Sc2Ir5GeSi2 (P4/mbm)
functional: r2SCAN
reflectance at 450 nm: 43 %
reflectance at 550 nm: 47 %
reflectance at 633 nm: 52 %
reflectance at 650 nm: 54 %

Pt2 Sr2 Zn15 (R-3m)
functional: r2SCAN
reflectance at 450 nm: 62 %
reflectance at 550 nm: 67 %
reflectance at 633 nm: 70 %
reflectance at 650 nm: 72 %

ScNiCu (Cmcm)
functional: r2SCAN
reflectance at 450 nm: 56 %
reflectance at 550 nm: 55 %
reflectance at 633 nm: 58 %
reflectance at 650 nm: 58 %

Mo4 V1 W8 (R-3m)
functional: r2SCAN
reflectance at 450 nm: 54 %
reflectance at 550 nm: 56 %
reflectance at 633 nm: 58 %
reflectance at 650 nm: 59 %

Al1 Ga1 Ir1 Ni1 (P4mm)
functional: r2SCAN
reflectance at 450 nm: 37 %
reflectance at 550 nm: 42 %
reflectance at 633 nm: 51 %
reflectance at 650 nm: 55 %

Au1 La5 S4 (C2/m)
functional: r²SCAN+rVV10
reflectance at 450 nm: 16 %
reflectance at 550 nm: 29 %
reflectance at 633 nm: 53 %
reflectance at 650 nm: 57 %

Ba1 Si6 Y2 (P6/mmm)
functional: r2SCAN
reflectance at 450 nm: 59 %
reflectance at 550 nm: 67 %
reflectance at 633 nm: 72 %
reflectance at 650 nm: 73 %

As1 Sb4 Se3 Y8 (R-3m)
functional: r²SCAN+rVV10
reflectance at 450 nm: 34 %
reflectance at 550 nm: 31 %
reflectance at 633 nm: 29 %
reflectance at 650 nm: 29 %

Ag1 Ga12 Y3 (P4/mmm)
functional: r2SCAN
reflectance at 450 nm: 71 %
reflectance at 550 nm: 73 %
reflectance at 633 nm: 72 %
reflectance at 650 nm: 72 %

O4 Tl3 (Fd-3m)
functional: r2SCAN
reflectance at 450 nm: 21 %
reflectance at 550 nm: 14 %
reflectance at 633 nm: 6 %
reflectance at 650 nm: 6 %

As1 Ba2 Pd2 (C2/m)
functional: r²SCAN+rVV10
reflectance at 450 nm: 40 %
reflectance at 550 nm: 41 %
reflectance at 633 nm: 39 %
reflectance at 650 nm: 39 %

Mg6Cu2Zn (Immm)
functional: r2SCAN
reflectance at 450 nm: 84 %
reflectance at 550 nm: 85 %
reflectance at 633 nm: 85 %
reflectance at 650 nm: 85 %

Hf1 Sn1 Ta1 (I4/mmm)
functional: r2SCAN
reflectance at 450 nm: 49 %
reflectance at 550 nm: 49 %
reflectance at 633 nm: 52 %
reflectance at 650 nm: 52 %

Hf1 Ir2 Ta1 (P4/mmm)
functional: r2SCAN
reflectance at 450 nm: 55 %
reflectance at 550 nm: 47 %
reflectance at 633 nm: 43 %
reflectance at 650 nm: 43 %

Ca1 Nb1 Pd6 (P4/mmm)
functional: r2SCAN
reflectance at 450 nm: 54 %
reflectance at 550 nm: 60 %
reflectance at 633 nm: 63 %
reflectance at 650 nm: 63 %

Cu2 Ge2 La1 Y1 (P-3m1)
functional: r2SCAN
reflectance at 450 nm: 36 %
reflectance at 550 nm: 43 %
reflectance at 633 nm: 53 %
reflectance at 650 nm: 55 %

Ir1 Ni6 V2 (C2/m)
functional: r2SCAN
reflectance at 450 nm: 69 %
reflectance at 550 nm: 69 %
reflectance at 633 nm: 68 %
reflectance at 650 nm: 68 %

Cu3 P1 (P-3m1)
functional: r2SCAN
reflectance at 450 nm: 47 %
reflectance at 550 nm: 53 %
reflectance at 633 nm: 57 %
reflectance at 650 nm: 57 %

Ag1 Ca4 Pt3 (Pmm2)
functional: r2SCAN
reflectance at 450 nm: 49 %
reflectance at 550 nm: 46 %
reflectance at 633 nm: 54 %
reflectance at 650 nm: 54 %

In3 Mg4 Zn1 (P4/mmm)
functional: r2SCAN
reflectance at 450 nm: 83 %
reflectance at 550 nm: 85 %
reflectance at 633 nm: 80 %
reflectance at 650 nm: 79 %

Hf1 Pt1 Sr1 (P4/nmm)
functional: r2SCAN
reflectance at 450 nm: 30 %
reflectance at 550 nm: 48 %
reflectance at 633 nm: 50 %
reflectance at 650 nm: 49 %

Ir5 Ti3 (Cmmm)
functional: r2SCAN
reflectance at 450 nm: 60 %
reflectance at 550 nm: 59 %
reflectance at 633 nm: 56 %
reflectance at 650 nm: 56 %

Ba5 In4 (C2/m)
functional: r2SCAN
reflectance at 450 nm: 47 %
reflectance at 550 nm: 48 %
reflectance at 633 nm: 50 %
reflectance at 650 nm: 50 %

Mg2Pd8Te (Immm)
functional: r2SCAN
reflectance at 450 nm: 52 %
reflectance at 550 nm: 56 %
reflectance at 633 nm: 58 %
reflectance at 650 nm: 59 %